DFT results

With r2SCAN+rVV10 with HSE06 band edges, we obtain for SiO2 (001) [P43212]/defect chalcopyrite ZnAl2Se4 (100) a valence offset (film less substrate) of -3.09 eV and a conduction offset (film less substrate) of 1.27 eV.
With r2SCAN+rVV10 with HSE06 band edges, we obtain for the HfSiO4 (100)–TiAl (101) interface an electron barrier of 2.25 eV.
With HSE06 + spin-orbit coupling, we obtain for the MgS1−xSex (x = 0.6875)/ZnxCd1−xS (x = 0.1875) heterojunction, coherently strained to (001)-oriented Zn0.1875Cd0.8125S an electron barrier from the first layer into the second of -1.183 eV, a hole barrier from the first layer into the second of -0.248 eV, a calculated first layer's gap of 3.690 eV and a calculated second layer's gap of 2.260 eV.
With r2SCAN with HSE06 band edges, we obtain for TiZn3 on top of SiGe (110) (remark: this method failed its lab check) an electron barrier of 0.56 eV and a hole barrier of 0.47 eV.